Calculated properties

Ti2Zn3Al3 in No. 47 | r2SCAN+rVV10 | bulk modulus: 118 GPa
Pd6Si in Cmcm, (101) surface | r²SCAN | surface formation energy: 1.59 J/m2